First-principles data

| Crystal | Space group | Theory | ρ [g cm⁻³] | Atomisation energy per atom [eV atom⁻¹] |
|---|---|---|---|---|
| GeO | Pca21 | r2SCAN+rVV10 | 4.67 | 4.71 |